[SevenNet-l3i5 (machine-learned potential)] Ag2ZnO4 (space group Fd-3m, No. 227): V/N = 13.0 Å³/atom